Computed values

We ran r²SCAN on BaPtIn2 (Cmcm) and found that its nearest neighbours (Pt–In) is 2.79 Å and its nearest neighbours (Ba–Pt) is 3.25 Å.

When Pt2Rh6W (C2/m) is calculated with r²SCAN, the nearest neighbours (Rh–Rh) is 2.64 Å, the nearest neighbours (W–Rh) is 2.68 Å and the nearest neighbours (Rh–Pt) is 2.69 Å.

When Zn5AuAg (Imma) is calculated with r²SCAN, the nearest neighbours (Zn–Zn) is 2.60 Å, the nearest neighbours (Ag–Zn) is 2.61 Å and the nearest neighbours (Au–Zn) is 2.63 Å.

When ScAc2Tl3Se6 (C2/m) is calculated with r2SCAN+rVV10, the nearest neighbours (Sc–Se) is 2.76 Å, the nearest neighbours (Ac–Se) is 3.08 Å and the nearest neighbours (Tl–Se) is 3.24 Å.

When Cu3MgCa3 (P21/m) is calculated with r²SCAN, the nearest neighbours (Cu–Cu) is 2.44 Å, the nearest neighbours (Mg–Cu) is 2.63 Å and the nearest neighbours (Ca–Cu) is 2.91 Å.

When TcCuBr6 (C2/m) is calculated with r2SCAN+U+rVV10, the nearest neighbours (Cu–Br) is 2.44 Å and the nearest neighbours (Tc–Br) is 2.47 Å.

When K6VBr8 (Fm-3m) is calculated with r2SCAN+U+rVV10, the nearest neighbours (V–Br) is 2.71 Å and the nearest neighbours (K–Br) is 3.22 Å.

When HfAu5 (C2/m) is calculated with r²SCAN, the nearest neighbours (Au–Au) is 2.84 Å and the nearest neighbours (Hf–Au) is 2.88 Å.

When K6IBr3Cl2 (C2/m) is calculated with r2SCAN+rVV10, the nearest neighbours (K–Br) is 3.16 Å, the nearest neighbours (K–Cl) is 3.18 Å and the nearest neighbours (K–I) is 3.38 Å.

When Sn5MnBr12 (C2/m) is calculated with r2SCAN+U+rVV10, the nearest neighbours (Mn–Br) is 2.72 Å and the nearest neighbours (Sn–Br) is 2.97 Å.

When La12Co5Au (C2/m) is calculated with r²SCAN, the nearest neighbours (La–Co) is 2.46 Å and the nearest neighbours (La–Au) is 2.88 Å.

We ran r2SCAN+rVV10 on FeY (R-3m) and found that its nearest neighbours (Fe–Fe) is 2.34 Å and its nearest neighbours (Y–Fe) is 2.84 Å.

When PdK2Se2 (Immm) is calculated with r2SCAN+rVV10, the nearest neighbours (Pd–Se) is 2.49 Å and the nearest neighbours (K–Se) is 3.33 Å.

We ran r²SCAN on AlCu2LaS4 (I222) and found that its nearest neighbours (Cu–S) is 2.24 Å, its nearest neighbours (Al–S) is 2.25 Å and its nearest neighbours (La–S) is 3.04 Å.

We ran r2SCAN+rVV10 on C13H15BrNO5Re (P-1) and found that its nearest neighbours (H–O) is 1.01 Å, its nearest neighbours (H–C) is 1.08 Å, its nearest neighbours (C–O) is 1.16 Å, its nearest neighbours (N–C) is 1.34 Å, its nearest neighbours (Re–C) is 1.88 Å and its nearest neighbours (Re–Br) is 2.65 Å.

We ran r²SCAN on Ba4PtCu3 (Pmm2) and found that its nearest neighbours (Cu–Cu) is 2.53 Å, its nearest neighbours (Pt–Cu) is 2.63 Å, its nearest neighbours (Ba–Cu) is 3.22 Å and its nearest neighbours (Ba–Pt) is 3.27 Å.